Calculated properties

Compound & Space group & Theory & Result \\
\hline
In₃Ag₄MgSr₂ & P4̄m2 & r2SCAN & cell volume per atom 25 Å³ per atom \\
RhInZnO₄ & Imma & r²SCAN shifted to the HSE06 gap & zero-frequency electronic refractive index 2.17; ion-clamped dielectric constant 4.71; index of refraction n for 589 nm light 2.25; optical birefringence (λ → ∞) 0.060; birefringence at 589 nm 0.076; photon energy hν at the 1 per micron onset of direct absorption 3.41 eV \\
GeV₄Te₈ & F4̄3m & r²SCAN+rVV10 & tellurium 5s band centre (filled states only, Fermi level at zero) -11.40 eV; Te 5p electron count per atom (filled states) 4.3; tellurium 5p band centre (filled states only, Fermi level at zero) -2.99 eV \\
Sn₂AuLa₈ & C2/m & r2SCAN & ρ × λ (worst axis) 43.4 ×10⁻¹⁶ Ω m² \\
TiV6Al2 & C2/m & r2SCAN & ΔEf -0.2 eV per atom \\
AuMn₅Cl₁₂ & C2/m & r²SCAN+U+rVV10 & Mn spin moment magnitude (with SOC) 4.48 μ_B; Au spin moment magnitude (with SOC) 0.43 μ_B \\
C₁₄H₁₂N₂S₄ & P2₁/c & r²SCAN+rVV10 & formation energy relative to the convex hull 222 meV/atom; cohesive energy per atom 4.89 eV per atom; mass per unit volume 1.58 g/cc \\
ZnPt₉Mo₂ & P4/mmm & r2SCAN & saturation magnetization 0.17 T; Fermi-level spin polarization 63 % \\